DFT results

| Compound | Symmetry | Theory | Mean distance from the Ta site to its 5 nearest neighbours [Å] |
|---|---|---|---|
| MgTa2S6 | C2/m | DFT-PBEsol | 2.366 |